(011) NaK2SbCl6 surface [P2_1/c, No. 14]
functional: r²SCAN
surface energy: 0.2 J/m2

PdS2O7 [I4/m, No. 87]
functional: vdW-DF-cx
crystal density: 3.07 g/cm3
energy relative to competing phases: 29 meV atom⁻¹

Nb15Al3Sn2 [P42/m]
functional: r²SCAN
average volume per atom: 18 Å3/atom

MoFeO3 [P-1, No. 2]
functional: r2SCAN+U
elastic shear modulus: 49 GPa
elastic modulus (E): 134 GPa

K3Ag3P2 [R-3m]
functional: r2SCAN+rVV10
crystal density: 4.06 g/cm3
energy relative to competing phases: -29 meV atom⁻¹
atomization energy per atom: 2.81 eV/atom

Nb11B2N5 [Pmn2_1, No. 31]
functional: GGA-PBEsol
net spin moment: 0.0 μB per atom

(10-14) CoFe4Nb2Zr surface [R3m, No. 160]
functional: r²SCAN
surface energy: 2.5 J/m2

InSc2N2 [P6_3/mmc, No. 194]
functional: r²SCAN
average volume per atom: 14 Å3/atom

ScNbOSe2 [R-3m]
functional: r2SCAN+rVV10
net spin moment: 0.0 μB per atom

NiAsO3 [R-3, No. 148]
functional: r2SCAN+U
computed E_gap: 1.4 eV

PON [P-6, No. 174]
functional: r²SCAN
crystal density: 2.20 g/cm3
energy relative to competing phases: 195 meV atom⁻¹
atomization energy per atom: 4.76 eV/atom

CuLaO3 [R-3c, No. 167]
functional: spin-polarised G₀W₀@HSE06 (with PBEsol+U's spin-orbit coupling added)
CBM spin splitting (G0W0+SOC, HSE06 starting point): 0.00 eV
G0W0(HSE06) quasiparticle gap including SOC: 2.31 eV
HSE06+G0W0+SOC energy of the lowest empty d level relative to the conduction band minimum: 0.00 eV